Simulation summary

Formula, Symmetry, Theory, Calculated band gap [eV]
In2GeS, I-42d, HSE06, 0.61